DFT results

| Compound | Symmetry | Method | Remark | Formation energy [eV per atom] |
|---|---|---|---|---|
| ordered PbS₀.₈Se₀.₂ | #71 | DFT-LDA | doubtful: it includes the strain energy of another functional's geometry | -0.61 |